First-principles data

rev-vdW-DF2 predicts that the reaction SiClI2* → SiI2* + Cl* on Si-terminated ZrSi2(021) (axes c < a < b) (remark: not checked against measurements) has a reaction energy E_rxn, non-interacting separate adsorbates of -0.78 eV.
r2SCAN+rVV10 gives the reaction SiH2* → SiH* + H* (decomposition of an adsorbed fragment; the group's H moves to a surface Si atom that is bonded to its site) bridging neighbouring atoms of two dimers in one row (Si and Si) on Si(001)-2×1 surface with a single subsurface Ge atom beneath the reactive site, otherwise clean (2.36 nm² cell) (remark: not checked against measurements) a ΔE to the best-site product found of -0.44 eV.
optB88-vdW//rev-vdW-DF2 gives the surface reaction Mo(NH)Cl(ads) + H(ads) → Mo(NH)(ads) + HCl(ads) on Mo/N-terminated β-Mo2N(001) (remark: this method puts whole depositions too far uphill; the program warned about an electronic state) a reaction energy E_rxn, non-interacting separate adsorbates of 2.83 eV.
rev-vdW-DF2 on r2SCAN+rVV10 geometries predicts that the reaction Si-C + HF → Si-F + H-C of one molecule with one Si-C bond in amorphous organosilicate dielectric (SiCOH) with a CH2 bridge fraction of 0.25 (model composition Si32C16O48H32) (at one 1.85 Å bond picked for a low transition state, with the attacked Si bonded to 2 O and 2 C, and the leaving C to 2 H and 2 Si at angles of 107°, 108° and 120° to the bond) (remark: the same calculation in r2SCAN+rVV10 missed its lab check on reaction energies; the glass is a bond-switching model) has a ΔE_rxn (vs. free molecule + empty glass, negative = favourable) of -1.45 eV.